{"formula": "reaction Ru(C6H6)(chd)* → Ru(cyclo[CH2CHCHCHCHCH])(C6H6)* + H* on Al-terminated RuAl(100) precovered with 1.9 CH3CH(CH2)CH3 per nm²", "case": "1.61 nm² cell, chd: 1,3-cyclohexadiene", "xc": "optB88-vdW//rev-vdW-DF2", "remark": "the same calculation in rev-vdW-DF2 missed its lab check on clean surfaces' barriers", "energy barrier for the surface reaction from the adsorbed initial state [eV]": 1.15, "transition-state energy relative to the gas-phase reactant [eV]": 0.17}
{"formula": "the reaction PtCl2(CO)2* → PtCl2(CO)* + CO* on Si-terminated PtSi(011) (axes b < a < c) precovered with 2.5 H per nm²", "case": "1.58 nm² cell", "xc": "optB88-vdW//rev-vdW-DF2", "remark": "the same calculation in rev-vdW-DF2 missed its lab check on clean surfaces' barriers; a pose with a barely broken bond is lower; an adsorbed state may be short-lived; it may split as it lands; a lower path, on which other bonds change too, may exist", "energy barrier for the surface reaction from the adsorbed initial state [eV]": 0.37}
{"formula": "the reaction (CH3)2NNH2* → N(CH3)2* + NH2* on Rh(111) precovered with 2.5 Me-amd per nm²", "case": "1.57 nm² cell, Me-amd: N,N'-dimethylacetamidinate", "xc": "r2SCAN+rVV10//rev-vdW-DF2", "remark": "the same calculation in rev-vdW-DF2 missed its lab check on clean surfaces' barriers; the slab's lower magnetic state isn't used", "energy barrier for the surface reaction from the adsorbed initial state [eV]": 0.45}
{"formula": "elementary step CH3C(CH3)NCCH2* → CH3CCH3* + CH2CN* over Al/Cu-terminated η2-CuAl(001) with lattice axes ordered b < c < a", "xc": "optB88-vdW//rev-vdW-DF2", "remark": "the same calculation in rev-vdW-DF2 missed its lab check", "energy barrier for the surface reaction from the adsorbed initial state [eV]": 1.06}
{"formula": "elementary step CH3C(CH2)N* → CH3C(CH)N* + H* on the Al/Cu-terminated θ-CuAl2(101) surface", "xc": "RPBE//rev-vdW-DF2", "remark": "the surface itself rearranges", "energy barrier for the surface reaction from the adsorbed initial state [eV]": 1.33}
{"formula": "MoI4(a) → MoI3(a) + I(a) on Si-terminated t-MoSi2(112) predosed to a coverage of 19.4 Mo atoms/nm²", "case": "1.24 nm² cell", "xc": "RPBE//rev-vdW-DF2", "remark": "the surface itself rearranges; the layer rearranges into a lower form than its reference; an adsorbed state may be short-lived; it may split as it lands; the barrier may be too high, as the path starts above the reactants' lowest state; only an estimate, as no saddle converged; further bonds break past the saddle", "energy barrier for the surface reaction from the adsorbed initial state [eV]": 0.62}
{"formula": "the reaction CH2CC* → CH2* + C2* on Al-terminated Ni2Al3(10-11)", "xc": "r2SCAN+rVV10//rev-vdW-DF2", "remark": "the same calculation in rev-vdW-DF2 missed its lab check", "energy barrier for the surface reaction from the adsorbed initial state [eV]": 1.30}
{"formula": "CH3CHNH(ads) → CH3CNH(ads) + H(ads) on the Pt(111) surface", "xc": "r2SCAN+rVV10//rev-vdW-DF2", "remark": "the same calculation in rev-vdW-DF2 missed its lab check", "energy barrier for the surface reaction from the adsorbed initial state [eV]": 0.76, "transition-state energy relative to the gas-phase reactant [eV]": -1.09}
{"formula": "SiCl4* scission to SiCl3* + Cl* on Si-terminated IrSi (011) (axis convention b < a < c) precovered by 5.1 F nm⁻²", "case": "1.57 nm² cell", "xc": "RPBE//rev-vdW-DF2", "remark": "the barrier may be too high, as the path starts above the reactants' lowest state; the surface itself rearranges; the layer rearranges into a higher form than its reference, and a lower one may exist; the reactant is unbound in this method, so this means little", "energy barrier for the surface reaction from the adsorbed initial state [eV]": 2.52}
{"formula": "the reaction Ni(CH2CHCH2)2* → Ni(CH2CHCH2)* + CH2CHCH2* on Al/Ni-terminated NiAl(110) precovered with 10.7 H per nm²", "case": "0.94 nm² cell", "xc": "optB88-vdW//rev-vdW-DF2", "remark": "the same calculation in rev-vdW-DF2 missed its lab check on clean surfaces' barriers; the layer rearranges into a higher form than its reference, and a lower one may exist", "energy barrier for the surface reaction from the adsorbed initial state [eV]": 0.00, "transition-state energy relative to the gas-phase reactant [eV]": -0.93, "transition-state energy relative to that on the clean surface, both referenced to the gas phase [eV]": 0.03}
{"formula": "the reaction SiH3N(CH3)2* → SiH2N(CH3)2* + H* on Si-terminated tetragonal WSi2(112) precovered with 14.5 F per nm²", "case": "1.24 nm² cell", "xc": "RPBE//rev-vdW-DF2", "remark": "the surface itself rearranges; the layer rearranges into a higher form than its reference, and a lower one may exist; the layer has a lower arrangement that the search missed; may include a further rebuilding of the surface; the reactant is unbound in this method, so this means little", "energy barrier for the surface reaction from the adsorbed initial state [eV]": 1.22}
{"formula": "CF2(ads) → CF(ads) + F(ads) on the Ir(100) surface", "xc": "r2SCAN+rVV10//rev-vdW-DF2", "remark": "the same calculation in rev-vdW-DF2 missed its lab check", "energy barrier for the surface reaction from the adsorbed initial state [eV]": 0.42}
{"formula": "SiHN(CH3)2(ads) → N(CH3)2(ads) + SiH(ads) on mixed-terminated (Co/Si) CoSi2(110)", "xc": "RPBE//rev-vdW-DF2", "energy barrier for the surface reaction from the adsorbed initial state [eV]": 0.73}
{"formula": "the reaction NiCp(NO)* → Ni(cyclo[CCHCHCHCH])(NO)* + H* on Ni/Si-terminated NiSi(111) precovered with 5.2 CH3 per nm²", "case": "1.16 nm² cell", "xc": "optB88-vdW//rev-vdW-DF2", "remark": "the same calculation in rev-vdW-DF2 missed its lab check on clean surfaces' barriers; the layer rearranges into a higher form than its reference, and a lower one may exist; an adsorbed state may be short-lived; the barrier may be too high, as the path starts above the reactants' lowest state", "energy barrier for the surface reaction from the adsorbed initial state [eV]": 1.89}
{"formula": "loss of one F atom from adsorbed RuOF4 to the Ru(0001) surface, leaving RuOF3* and F*, at a CO precoverage of 7.9 per nm²", "case": "1.02 nm² cell", "xc": "rev-vdW-DF2", "remark": "this method missed its lab check on clean surfaces' barriers", "energy barrier for the surface reaction from the adsorbed initial state [eV]": 0.29, "transition-state energy relative to the gas-phase reactant [eV]": -3.61, "transition-state energy relative to that on the clean surface, both referenced to the gas phase [eV]": 0.75}
{"formula": "Ti(CH3)Cl3* → Ti(CH2)Cl3* + H* on Cl-precovered, Al-terminated Al3Ti(110) (10.0 Cl/nm²)", "case": "1.4 nm² cell", "xc": "r2SCAN+rVV10//rev-vdW-DF2", "remark": "the same calculation in rev-vdW-DF2 missed its lab check on clean surfaces' barriers; the surface itself rearranges; an adsorbed state may be short-lived; the layer has a lower arrangement that the search missed; the layer rearranges into a higher form than its reference, and a lower one may exist; may include a further rebuilding of the surface; a lower path may have been missed", "energy barrier for the surface reaction from the adsorbed initial state [eV]": 2.35}